First-principles data

According to r²SCAN, CuAl$_{3}$O$_{5}$ in C2/m, No. 12 has a ρ$_{calc}$ of 4.38 g/cm³, a decomposition energy ΔE$_{d}$ (compound minus competing phases) of 77 meV per atom and a cohesion energy of 5.99 eV/atom. According to r²SCAN, AgAlTi$_{2}$O$_{6}$ in R$\bar{3}$, No. 148 has a ρ$_{calc}$ of 4.95 g/cm³, a decomposition energy ΔE$_{d}$ (compound minus competing phases) of 89 meV per atom and a cohesion energy of 6.07 eV/atom. At the r²SCAN+U+rVV10 level, Bi2FePdO6 in Pm shows a maximum magnetic moment on an individual atom of 3.76 Bohr magnetons, a magnetization of 0.00 T and a min(E$_{non}$-FM) − E$_{FM}$ of -114 meV per magnetic atom. At the r²SCAN level, LaZrO$_{2}$ in P3, No. 143 shows an average volume per atom of 16.9 A^3/atom. According to derived from diffusion Monte Carlo on cohesion (with LDA's fixed nodes) and from the RPA on formation and cohesion (on r²SCAN's orbitals), sodium hexafluoroantimonate in R$\bar{3}$, No. 148 has a RPA underestimation of the cohesive energy of 0.31 eV/atom. According to r²SCAN+U, BaFe$_{2}$TiO$_{6}$ in R$\bar{3}$m, No. 166 has a ρ$_{calc}$ of 4.91 g/cm³ and a decomposition energy ΔE$_{d}$ (compound minus competing phases) of 267 meV per atom. According to r²SCAN+rVV10, Zn$_{2}$InCrS$_{5}$ in P3m1, No. 156 has a formation energy of -0.91 eV/atom. According to r²SCAN+rVV10, Li$_{2}$Mg$_{4}$BiSbTe$_{2}$ in Cm, No. 8 has a K$_{0}$ of 37 GPa. According to r²SCAN+rVV10, LaCO in C2/m, No. 12 has a ρ$_{calc}$ of 5.41 g/cm³, a decomposition energy ΔE$_{d}$ (compound minus competing phases) of 49 meV per atom and a cohesion energy of 7.08 eV/atom. At the r²SCAN+rVV10 level, FeGa$_{2}$S$_{5}$ in P2/c, No. 13 shows an average volume per atom of 18.8 A^3/atom. At the PBEsol level, Ba$_{4}$Tc$_{3}$O$_{12}$ in R$\bar{3}$m, No. 166 shows an average volume per atom of 13.2 A^3/atom. At the r²SCAN level, Ta$_{4}$Ge in P1, No. 1 shows an average volume per atom of 17.5 A^3/atom. According to r²SCAN+U, TiRu3O6 in R3 has an average volume per atom of 10.4 A^3/atom. In the lab, B2O3 (P3121) shows a density of 2.56 g/cm³ (B2O3-I (hexagonal)). According to r²SCANh, alpha-boron oxide in P3$_{1}$21, No. 152 has a calculated direct band gap of 8.62 eV, a ρ$_{calc}$ of 2.55 g/cm³ and a decomposition energy ΔE$_{d}$ (compound minus competing phases) of -1674 meV per atom. At the r²SCANh level, AuRhO$_{2}$ in R$\bar{3}$m, No. 166 shows a calculated energy gap of 1.46 eV. At the PBEsol+DMFT at 600 K with a fixed double counting, paramagnetic level, LuCoC in P4$_{2}$/mmc, No. 131 (double counting: fixed, bands: pbesol, kelvin: 600) shows a calculated paramagnetic-phase band gap from dynamical mean-field theory of 0.0 eV, a m*/m$_{band}$ (DMFT) of 2.20, a Sommerfeld parameter γ per f.u. in dynamical mean-field theory (DMFT) of 15.1 mJ/(mol K²), a largest screened local moment along one axis from paramagnetic DMFT of 0.62 Bohr magnetons and a largest single-axis instantaneous local moment from dynamical mean-field theory of 1.54 Bohr magnetons.